Simulation summary

LAK on r2SCAN geometries predicts that a Zn atom (bonded to 4 O at 1.95 to 2.09 Å) in amorphous In-Zn oxide (In:Zn = 1:1) (defect-free, quenched sample 6) (remark: such values missed their lab check; a learned potential made the glass; the sign means little, as η is near 1) has a ⁶⁷Zn C_Q of 22.1 MHz.